Simulation summary

RPBE//r2SCAN+rVV10 predicts that the reaction O-H* + GeCl4 + pyridine → O-GeCl3* + pyridine·HCl (first ligand exchange) on (101) surface of α-cristobalite SiO2 with 4.9 Q³ silanols per nm² (in-plane supercell area of 1.63 nm²) (remark: not checked against measurements) has a co-adsorption energy of both molecules before reaction (negative if bound) of 0.13 eV, a reaction energy (from the separated reactants to the separated products) of 0.10 eV, a reaction energy (from the separated reactants to the separated products, at the best site found) of 0.11 eV, a reaction energy (from the separated reactants to the adsorbed products, before desorption) of 0.12 eV and a desorption energy of the gaseous product of -0.02 eV. PBEsol ΔSCF on r2SCAN+rVV10 geometries predicts that a C atom (bonded to 3 H and N; one of 4 alike) of intact adsorbed SiH2(NMe2)2 on hydroxylated monoclinic HfO2(-111) surface (2.3 terminal OH/nm², 2.3 bridging OH/nm²) (adsorbed at an areal density of 0.76/nm²) (remark: not checked against measurements; a bond of the surface opens) has a core-level C 1s binding-energy shift (relative to C bonded to 3 H and N in gaseous SiH2(NMe2)2) of -0.81 eV. DD-PBE0 on HSE06 geometries gives the H_{i}–H_{i} complex in θ-Al2O3 in No. 12 (charge +1, spin 1/2, about C1 symmetry, nucleus: Al with 6 O at 1.85 to 2.01 Å, 3.99 Å from the atom with the most spin) (remark: this charge is never the stable one) a quadrupole coupling eQVzz/h of ²⁷Al of 3.23 MHz and a net spin on the atom (in its Voronoi cell) of 0.005 electrons. optB88-vdW//rev-vdW-DF2 gives HCO on Mo(110) with 10.7 preadsorbed CO per nm² (in-plane cell area 1.12 nm²) (remark: the same calculation in rev-vdW-DF2 missed its lab check on clean surfaces) a formation energy (against CH4(g), H2O(g) and H2(g)) of 1.30 eV and a change in adsorption energy from the clean surface (positive if weaker) of 1.15 eV. r2SCAN + T-matrix and Boltzmann transport predicts that the point defect Fe_{Zn} in ZnTe (1×10^20 uncharged defects per cm³, each with 4 unpaired electrons) (remark: this method missed its lab check; leaves out scattering by the defect's spin or reorientation) has a mean phonon-defect scattering rate from the mass change alone (0.5 THz) of 0.00052 ns⁻¹, a mean phonon-defect scattering rate from the mass change alone (1 THz) of 0.014 ns⁻¹, a mean phonon-defect scattering rate from the mass change alone (1.5 THz) of 0.23 ns⁻¹ and a mean phonon-defect scattering rate from the mass change alone (2 THz) of 0.57 ns⁻¹.